Calculations on Mg₁₆AuAl₁₂ (#8) with r²SCAN yield an occupation n_5d per Au atom of 9.7, an E_F-referenced center of mass of the occupied Au 5d partial DOS of -5.56 eV, an occupation n_3p per Al atom of 3.0 and an E_F-referenced center of mass of the occupied Al 3p partial DOS of -3.29 eV. With r²SCAN, we obtain for Rh₃In₃Ga (#166) an occupation n_4s per Ga atom of 1.1, an E_F-referenced center of mass of the occupied Ga 4s partial DOS of -7.16 eV, an occupation n_4p per Ga atom of 2.0 and an E_F-referenced center of mass of the occupied Ga 4p partial DOS of -3.85 eV. Calculations on Sc₂ZnB₂ (#65) with r²SCAN yield an occupation n_3d per Sc atom of 1.9, an E_F-referenced center of mass of the occupied Sc 3d partial DOS of -1.94 eV, an occupation n_3d per Zn atom of 9.9, an E_F-referenced center of mass of the occupied Zn 3d partial DOS of -7.15 eV, an occupation n_2p per B atom of 2.7 and an E_F-referenced center of mass of the occupied B 2p partial DOS of -3.38 eV. Calculations on MgNiRhSn (F-43m) with r²SCAN yield an occupation n_3d per Ni atom of 9.1, an E_F-referenced center of mass of the occupied Ni 3d partial DOS of -1.84 eV, an occupation n_4d per Rh atom of 8.7, an E_F-referenced center of mass of the occupied Rh 4d partial DOS of -2.70 eV, an occupation n_5s per Sn atom of 1.4 and an E_F-referenced center of mass of the occupied Sn 5s partial DOS of -8.73 eV. Calculations on Ag₂PdF₈ (#12) with r²SCAN yield an occupation n_4d per Ag atom of 9.3, a centre of gravity of the occupied Ag 4d states with respect to the top of the valence band of -2.35 eV, an occupation n_4d per Pd atom of 7.6, a centre of gravity of the occupied Pd 4d states with respect to the top of the valence band of -3.75 eV, an occupation n_2p per F atom of 5.6 and a centre of gravity of the occupied F 2p states with respect to the top of the valence band of -3.25 eV. With r²SCAN, we obtain for La₃AgGa (#63) an occupation n_4s per Ga atom of 1.2, an E_F-referenced center of mass of the occupied Ga 4s partial DOS of -5.90 eV, an occupation n_4p per Ga atom of 2.2 and an E_F-referenced center of mass of the occupied Ga 4p partial DOS of -1.31 eV. Calculations on FeSc₂VO₆ (#1) with r2SCAN+U yield an occupation n_2p per O atom of 5.0 and a centre of gravity of the occupied O 2p states with respect to the top of the valence band of -3.95 eV. With r²SCAN, we obtain for ordered Rh₂As₀.₅P₀.₅ (#123) an occupation n_3p per P atom of 3.3 and an E_F-referenced center of mass of the occupied P 3p partial DOS of -5.67 eV. Calculations on Y₃ScGa₁₂ (#123) with r²SCAN yield an occupation n_4d per Y atom of 2.5, an E_F-referenced center of mass of the occupied Y 4d partial DOS of -2.72 eV, an occupation n_3d per Sc atom of 2.0, an E_F-referenced center of mass of the occupied Sc 3d partial DOS of -2.18 eV, an occupation n_4s per Ga atom of 1.1 and an E_F-referenced center of mass of the occupied Ga 4s partial DOS of -6.15 eV. Calculations on K₂PbZr₃O₈ (#160) with r²SCAN yield an occupation n_4d per Zr atom of 1.8, a centre of gravity of the occupied Zr 4d states with respect to the top of the valence band of -2.99 eV, an occupation n_2p per O atom of 5.0 and a centre of gravity of the occupied O 2p states with respect to the top of the valence band of -2.05 eV. Calculations on C₁₀H₈CdCl₂N₂ (#15) with r2SCAN+rVV10 yield an occupation n_2p per C atom of 2.8, a centre of gravity of the occupied C 2p states with respect to the top of the valence band of -4.68 eV, an occupation n_3p per Cl atom of 5.7 and a centre of gravity of the occupied Cl 3p states with respect to the top of the valence band of -1.07 eV. Calculations on Cr4GaAl (P4/mmm) with r²SCAN yield an occupation n_3d per Cr atom of 5.1, an E_F-referenced center of mass of the occupied Cr 3d partial DOS of -2.59 eV, an occupation n_4s per Ga atom of 1.1, an E_F-referenced center of mass of the occupied Ga 4s partial DOS of -7.71 eV, an occupation n_4p per Ga atom of 2.4 and an E_F-referenced center of mass of the occupied Ga 4p partial DOS of -3.93 eV.